Computed values

PBEsol gives magnesium mercury zinc telluride (MgHgZn<sub>2</sub>Te<sub>4</sub>) (space group I-4, #82) a lowest optical-branch frequency at the BZ center (negative for an imaginary mode) of 36.21 1/cm.

r2SCAN gives CaPdGaGe (space group R3m) an electron-phonon resistivity at 300 K of 31.6 uOhm cm.

Experiment gives unstrained InGaZnO4 (phase not stated) an electronic permittivity of 3.6. r2SCAN+D3(BJ) predicts that indium gallium zinc oxide (InGaZnO<sub>4</sub>) (space group R3m, #160) (under uniaxial strain of -4.5% in the [11-20] direction) has a lowest optical-branch frequency at the BZ center (negative for an imaginary mode) of 83.95 1/cm, a relative permittivity ε<sub>r</sub> (electronic contribution, averaged over directions) of 4.048 and an isotropically averaged refractive index n(λ → ∞) of 2.012.

r2SCAN gives Al<sub>3</sub>PAs<sub>2</sub> (space group Imm2, #44) (+3% (001) biaxial strain) a mean atomic volume of 22.7 Å³ per atom.

LDA gives Pd<sub>7</sub>Fe intermetallic (space group Fm-3m, #225) a mean atomic volume of 13.9 Å³ per atom.

PBEsol predicts that antiperovskite Ba<sub>3</sub>SnO (space group Pm-3m, #221) has a longitudinal acoustic velocity (polycrystalline average) of 3.666 km/s, a transverse wave speed c<sub>T</sub> in a polycrystalline solid of 2.178 km/s and a θ<sub>D</sub>^el of 227.8 K.

HSE03 gives ZrSn<sub>3</sub>S<sub>3</sub>Se<sub>5</sub> (space group P3m1, #156) a calculated bandgap of 1.03 eV.

HSE06+D3(BJ) predicts that Zr<sub>3</sub>SeS<sub>5</sub> (space group R3, #146) has a calculated bandgap of 1.23 eV.

r2SCAN gives magnesium mercury selenide (MgHg<sub>2</sub>Se<sub>3</sub>) (space group Cmc2<sub>1</sub>, #36) (remark: without LO-TO splitting) a highest-frequency Γ mode without LO–TO splitting of 279 1/cm.

PET-OMAD-S (machine-learned potential) gives Cd<sub>4</sub>MgSeTe<sub>4</sub> (space group I-4m2, #119) (remark: without LO-TO splitting) a highest-frequency Γ mode without LO–TO splitting of 270 1/cm.

r2SCAN predicts that silver rhodium silicide (AgRh<sub>2</sub>Si) (space group P4/mmm, #123) has a phonon-limited in-plane resistivity ρ<sub>ab</sub> at 300 K of 7.747 uOhm cm, a phonon-limited resistivity along the c axis at 300 K of 14.77 uOhm cm, an e-ph coupling constant of 0.268 and an electron MFP at 300 K of 14.61 nm.

r2SCAN gives cadmium zinc oxide (CdZn<sub>3</sub>O<sub>4</sub>) (space group P-4m2, #115) (under uniaxial strain of -0.5% in the [001] direction) an E<sub>strain</sub> of 0.047 meV/atom and a tension-positive uniaxial stress of -0.235 GPa.

PBEsol predicts that SrLaPdIn (space group F-43m) has a mean density of states in a window of roughly ±0.2 eV centred on E<sub>F</sub> of 0.766 states/eV per atom, a ⟨v<sub>F</sub>⟩ of 3.937 10⁵ m/s, a G<sub>VRH</sub> of 5.95 GPa, a VRH Young's modulus of 17.20 GPa, an elastic modulus C<sub>11</sub> of 59.21 GPa and an elastic modulus C<sub>12</sub> of 48.45 GPa.

PBEsol predicts that HfPd<sub>2</sub>Ni intermetallic (space group I4/mmm, #139) has a formation energy per atom of -0.66 eV per atom.

PET-OMAD-S (machine-learned potential) gives calcium palladium silver silicide (CaPdAgSi<sub>2</sub>) (space group I-4m2, #119) (remark: without LO-TO splitting) a highest-frequency Γ mode without LO–TO splitting of 417 1/cm.

PBEsol gives hcp Sn (space group P63/mmc) a mean density of states in a window of roughly ±0.2 eV centred on E<sub>F</sub> of 0.498 states/eV per atom, a directionally averaged bare plasma frequency of 10.36 eV, an ω<sub>p</sub> (basal plane) of 10.26 eV, a c-axis unscreened plasma energy of 10.55 eV, a product of resistivity and electron mean free path, averaged over directions of 6.713 10⁻¹⁶ Ω m² and an in-plane ρλ product of 6.879 10⁻¹⁶ Ω m².

MACE-MPA-0 (machine-learned potential) gives Mn<sub>2</sub>SiSe<sub>4</sub> (space group Cmmm, #65) a lowest optical-branch frequency at the BZ center (negative for an imaginary mode) of 79.18 1/cm.

HSE06 predicts that InGa<sub>5</sub>P<sub>4</sub>As<sub>2</sub> (space group P3m1, #156) (in the unit cell of InAl<sub>5</sub>P<sub>4</sub>As<sub>2</sub>) has a calculated direct gap E<sub>g</sub>,dir of 1.191 eV.

PBEsol gives Pb3SnSe4 (space group C2/m) a Γ-point frequency of the computational cell's topmost phonon branch of 143.0 1/cm.

PBEsol gives FePt<sub>2</sub>Zn intermetallic (space group P4/mmm, #123) a mean atomic volume of 13.7 Å³ per atom.

HSE06 predicts that lutetium tantalum oxide (LuTaO<sub>4</sub>) (space group P2/c, #13) (under uniaxial strain of +1.6% in the [010] direction) has a calculated bandgap of 6.10 eV.

PBEsol gives rubidium potassium sulfide (Rb<sub>5</sub>K<sub>3</sub>S<sub>4</sub>) (space group Pm, #6) a mean atomic volume of 32.5 Å³ per atom.

r2SCAN gives potassium rhodium oxide (KRhO<sub>2</sub>) (space group P6<sub>3</sub>/mmc, #194) an a of 3.197 angstrom, a cell length c of 11.41 angstrom, a theoretical density of 5.723 g/cm³ and a mean distance to the closest neighbouring atom of 2.223 angstrom.

PBEsol predicts that Y3GaN (space group Pm-3m) has a mean atomic volume of 20.7 Å³ per atom.

PET-MAD-S 1.6+D3(BJ) (machine-learned potential) gives WMo2S2Se4 (space group Cm) (+2.4% uniaxial strain along [010]) an E<sub>strain</sub> of 6.705 meV/atom and a tension-positive uniaxial stress of 4.358 GPa.

r2SCAN gives calcium cobalt oxide (CaCo<sub>2</sub>O<sub>6</sub>) (space group P-31m, #162) (uniaxial [11-20] strain of +2.25%, laterally clamped) (remark: doubtful: the cells may differ in a second way, such as a distortion that only some of them made, so their differences needn't come from the stated change; without LO-TO splitting) a highest-frequency Γ mode without LO–TO splitting of 677 1/cm.

DD-RSH-CAM gives LaLu<sub>2</sub>F<sub>3</sub>At<sub>6</sub> (space group Cm, #8) a calculated bandgap of 3.72 eV.

PBEsol gives Cd<sub>3</sub>Pd<sub>3</sub>Zn<sub>2</sub> intermetallic (space group Immm, #71) a mean atomic volume of 15.9 Å³ per atom.

r2SCAN predicts that rubidium potassium sodium selenide (RbKNa<sub>2</sub>Se<sub>2</sub>) (space group P4mm, #99) has a relative permittivity ε<sub>r</sub> (electronic contribution, averaged over directions) of 3.544, an isotropically averaged refractive index n(λ → ∞) of 1.883 and a birefringence n<sub>∥</sub> − n<sub>⊥</sub> relative to the optic axis of -0.003.

PBEsol gives yttrium palladium silver germanide (YPdAgGe<sub>2</sub>) (space group I-4m2, #119) a mean atomic volume of 18.3 Å³ per atom.

SOGGA11 predicts that In<sub>2</sub>GaAsSb<sub>2</sub> (space group P-4m2, #115) has a mean atomic volume of 31.1 Å³ per atom.

SevenNet-l3i5 (machine-learned potential) gives CuCd2GaSe4 (space group I-4) (-1.2% biaxial strain in the (110) plane) a lowest optical-branch frequency at the BZ center (negative for an imaginary mode) of 46.81 1/cm.